Calculated properties

| Compound | Symmetry | Case | Theory | Result |
|---|---|---|---|---|
| BN | - | recoiling N atom, hexagonal BN structure, bonded to 3 B, 192-atom cell at 0 K, at r2SCAN+rVV10's lattice, kicked about 3° off [11-20], 33° from pointing at a bonded neighbour, on a line that passes 0.1 Å from the N atom 2.5 Å ahead | r²SCAN molecular dynamics | greatest kinetic energy of any other atom (after a recoil of 11.9 eV) 2.7 eV; greatest kinetic energy of any other atom (after a recoil of 17.2 eV) 3.8 eV; greatest kinetic energy of any other atom (after a recoil of 20.6 eV) 4.4 eV; greatest kinetic energy of any other atom (after a recoil of 24.8 eV) 5.2 eV; greatest kinetic energy of any other atom (after a recoil of 29.7 eV) 5.9 eV; greatest kinetic energy of any other atom (after a recoil of 32.6 eV) 6.3 eV |
| aluminium trifluoride | - | primary knock-on aluminum atom, α-AlF3, 6 F neighbours, 176-atom supercell at 0 K, PKA direction [1 -0.14 -0.86 -0.18], 22° from the closest bond direction, impact parameter 0.5 Å with the F atom 4.1 Å ahead | r²SCAN molecular dynamics | greatest kinetic energy of any other atom (after a recoil of 11.9 eV) 4.8 eV; greatest kinetic energy of any other atom (after a recoil of 17.2 eV) 7.3 eV; greatest kinetic energy of any other atom (after a recoil of 20.6 eV) 8.9 eV; greatest kinetic energy of any other atom (after a recoil of 24.8 eV) 10.6 eV; greatest kinetic energy of any other atom (after a recoil of 29.7 eV) 12.8 eV; greatest kinetic energy of any other atom (after a recoil of 35.7 eV) 15.2 eV |
| AlAs | F-43m | recoiling Al atom, bonded to 4 As, 144-atom cell at 0 K, kicked along [-1 -0.72 0.65], 11° from pointing at a bonded neighbour, on a line that passes 0.5 Å from the As atom 2.4 Å ahead | r²SCAN molecular dynamics | greatest kinetic energy of any other atom (after a recoil of 6.91 eV) 3.4 eV; greatest kinetic energy of any other atom (after a recoil of 8.29 eV) 4.1 eV; greatest kinetic energy of any other atom (after a recoil of 9.95 eV) 5.1 eV; greatest kinetic energy of any other atom (after a recoil of 11.9 eV) 6.2 eV; greatest kinetic energy of any other atom (after a recoil of 14.3 eV) 7.6 eV; greatest kinetic energy of any other atom (after a recoil of 17.2 eV) 9.2 eV |
| As2GaIn | - | primary knock-on arsenic atom, CuAu-type ordered zinc blende, 2 Ga + 2 In nearest neighbours, 144-atom supercell, 0 K, PKA ≈3° from [111] and 70° from the nearest bond, impact parameter 2.2 Å to the As atom 3.3 Å ahead along the path | r²SCAN molecular dynamics | greatest kinetic energy of any other atom (after a recoil of 6.91 eV) 1.7 eV; greatest kinetic energy of any other atom (after a recoil of 8.29 eV) 1.2 eV; greatest kinetic energy of any other atom (after a recoil of 9.09 eV) 0.5 eV; greatest kinetic energy of any other atom (after a recoil of 9.95 eV) 0.4 eV |